DFT-HSE06 run on orthorhombic SrCaMgP2 (space group #36) finished: enthalpy of formation = -1.2 eV/atom
HSE06+D3(BJ) run on monoclinic HfSnSSe3 (space group #6), 2D sheet, 1 layer thick (remark: doubtful: it includes the strain energy of another functional's geometry) finished: enthalpy of formation = -0.9 eV/atom
DFT-HSE06 run on monoclinic Hg3Zn4Te7 (space group #8) (remark: doubtful: it includes the strain energy of another functional's geometry) finished: enthalpy of formation = -0.5 eV/atom
r2SCAN+SOC run on orthorhombic TaNb3Ir5 (space group #44) (remark: doubtful: it includes the strain energy of another functional's geometry) finished: enthalpy of formation = -0.6 eV/atom
HSE06+D3(BJ) run on monoclinic Zr2TiS4Se2 (space group #8), 2D sheet, 1 layer thick (remark: doubtful: it includes the strain energy of another functional's geometry) finished: enthalpy of formation = -1.5 eV/atom
DFT-HSE06 run on cubic MgZrCo2 (space group #225) (remark: doubtful: it includes the strain energy of another functional's geometry) finished: enthalpy of formation = 0.0 eV/atom
optB88-vdW run on monoclinic Ti3S4Te2 (space group #12) finished: enthalpy of formation = -1.4 eV/atom
MACE-MPA-0 (machine-learned potential) run on trigonal NiPt2I9 (space group #150) finished: enthalpy of formation = -0.2 eV/atom